## ScNiP (210) surface (Pnma, #62)
r²SCAN results
r2SCAN E_ads(CH4, molecular): -0.22 eV

## Gd2UO6 (P-3m1, #164)
HSE results
E_f: -3.54 eV per atom